First-principles data

- GaP (space group R-3m): WC CBM effective mass 0.26 m0 [experiment: GaP (zincblende, F-43m): electron mass 0.35 m_e (X minimum)]
- SnSe, sheet, +2% biaxial strain in its plane: DFT-PBEsol (remark: doubtful) CBM effective mass 0.18 m0
- cubic CdZn$_3$Se$_4$ (space group P$\bar{4}$3m), (001) in-plane biaxial strain of +0.8%: DFT-PBEsol CBM effective mass 0.08 m0
- rhombohedral LaSb$_5$O$_{12}$ (space group R$\bar{3}$m), (0001) in-plane biaxial strain of -2.4%: DFT-PBEsol CBM effective mass 1.08 m0
- cubic Ge$_3$N$_4$ (space group I$\bar{4}$3d), (111) in-plane biaxial strain of -0.75%: DFT-PBE CBM effective mass 0.22 m0
- orthorhombic PbSnO$_2$ (space group Cmc2$_1$), under 4.5 GPa pressure: PBE+rVV10L CBM effective mass 0.23 m0
- ZnSe (space group P6422): DFT (LDA) CBM effective mass 0.07 m0 [experiment: ZnSe (F-43m): electron mass 0.16 m_e (298 K, density-of-states)]
- monoclinic ZrHfSiO$_6$ (space group P2), under 1 GPa pressure: DFT-PBEsol CBM effective mass 0.60 m0
- rhombohedral Ga$_7$P$_6$As (space group R3m), sheared by +2.25% between the [0001] and [1$\bar{1}$00] axes: DFT-PBE (remark: doubtful) CBM effective mass 0.09 m0
- trigonal Cd$_6$S$_5$Se (space group P3m1): DFT-PBEsol CBM effective mass 0.10 m0
- B1 MgS, (001) in-plane biaxial strain of +2%: DFT (LDA) CBM effective mass 0.35 m0
- alpha-LiH$_2$N (space group I$\bar{4}$), under 4 GPa pressure: GLLB-SC CBM effective mass 0.60 m0
- hexagonal LiInO$_2$ (space group P6$_3$/mmc): DFT-PBE CBM effective mass 0.32 m0
- orthorhombic Sr$_3$ZrSn$_2$O$_9$ (space group Cmmm), (010) in-plane biaxial strain of -2%: SCAN CBM effective mass 0.34 m0
- rhombohedral CsNaF$_2$ (space group R$\bar{3}$m), (0001) in-plane biaxial strain of +1.5%: DFT (r2SCAN) CBM effective mass 0.45 m0
- trigonal ZrSSe (space group P3m1): DFT (LDA) (remark: doubtful: the gap is so narrow that the bands may be inverted) CBM effective mass 0.45 m0